{"compound": "LiCu₂Si₃P₃S₃", "space_group": "P3₁, No. 144", "system": "(101̄0) facet", "method": "r²SCAN+rVV10", "surface energy [J m-2]": 0.84}
{"compound": "ZnPdO3", "space_group": "C2/m", "system": "(10-1) surface", "method": "r²SCAN+rVV10", "remark": "may be polar", "surface energy [J m-2]": 1.12}
{"compound": "Cd₂PI", "space_group": "I4̄2d, No. 122", "system": "(101) facet", "method": "r²SCAN+rVV10", "surface energy [J m-2]": 0.40}
{"compound": "AcCdIn", "space_group": "P6₃mc, No. 186", "system": "(101̄3) facet", "method": "r²SCAN+rVV10", "surface energy [J m-2]": 1.07}
{"compound": "Nb6IrAl", "space_group": "Pm-3", "system": "(201) surface", "method": "r²SCAN", "surface energy [J m-2]": 2.53}
{"compound": "Ca₇(CN₂)₃F₈", "space_group": "C2/m, No. 12", "system": "(100) facet", "method": "r²SCAN", "surface energy [J m-2]": 0.40}
{"compound": "Al₂CO", "space_group": "I4̄2d, No. 122", "system": "(213) facet", "method": "r²SCAN", "remark": "may be polar", "surface energy [J m-2]": 2.36}
{"compound": "Ir₄Zn₃Al", "space_group": "Im3̄m, No. 229", "system": "(310) facet", "method": "r²SCAN", "surface energy [J m-2]": 2.40}
{"compound": "InNb₂O₆", "space_group": "P4₂/mnm, No. 136", "system": "(101) facet", "method": "r²SCAN", "surface energy [J m-2]": 0.54}
{"compound": "AgSn₂Sb₃", "space_group": "Cc, No. 9", "system": "(201̄) facet", "method": "r²SCAN+rVV10", "surface energy [J m-2]": 0.61}
{"compound": "KCo₂Al₈Si", "space_group": "Cmmm, No. 65", "system": "(010) facet, NM calculation", "method": "r²SCAN", "surface energy [J m-2]": 1.20}
{"compound": "Nd₂NiRh₃Ge₄", "space_group": "P4̄m2, No. 115", "system": "(104) facet, NM calculation", "method": "r²SCAN", "surface energy [J m-2]": 1.29}
{"compound": "LiBi₃S₅", "space_group": "C2/m, No. 12", "system": "(001) facet, a different cut", "method": "r²SCAN+rVV10", "remark": "may be polar", "surface energy [J m-2]": 0.54}
{"compound": "Be₁₀O₇N₂", "space_group": "P3m1, No. 156", "system": "(112̄1) facet", "method": "r²SCAN", "remark": "may be polar", "surface energy [J m-2]": 1.96}
{"compound": "Cs₂SnBr₂F₂", "space_group": "Pnma, No. 62", "system": "(010) facet", "method": "r²SCAN", "surface energy [J m-2]": 0.08}
{"compound": "ordered Rb₁.₅K₀.₅LiFeF₆", "space_group": "R3m, No. 160", "system": "(112̄0) facet", "method": "r²SCAN", "surface energy [J m-2]": 0.37}
{"compound": "LaHg₃P₃", "space_group": "P6₃/mmc, No. 194", "system": "(101̄0) facet", "method": "r²SCAN", "surface energy [J m-2]": 0.48}
{"compound": "Sc₂SbTe", "space_group": "P6₃/mmc, No. 194", "system": "(202̄1) facet", "method": "r²SCAN+rVV10", "surface energy [J m-2]": 0.96}
{"compound": "LaTmSc2O6", "space_group": "Pmc21", "system": "(001) surface", "method": "r²SCAN", "surface energy [J m-2]": 1.34}
{"compound": "Cu2In5O4Cl4", "space_group": "Pmmn", "system": "(001) surface", "method": "r²SCAN", "surface energy [J m-2]": 0.02}
{"compound": "TbFe₆Ge₄", "space_group": "R3̄m, No. 166", "system": "(022̄1) facet", "method": "r²SCAN", "surface energy [J m-2]": 1.37}
{"compound": "SrW₆Br₆Cl₈", "space_group": "R3̄, No. 148", "system": "(011̄2) facet", "method": "r²SCAN", "surface energy [J m-2]": 0.12}
{"compound": "Na₅C₈S₂", "space_group": "Imm2, No. 44", "system": "(001) facet", "method": "r²SCAN", "surface energy [J m-2]": 0.18}
{"compound": "KCu₃S₂", "space_group": "R3̄m, No. 166", "system": "(0001) facet", "method": "r²SCAN+rVV10", "remark": "may be polar", "surface energy [J m-2]": 0.74}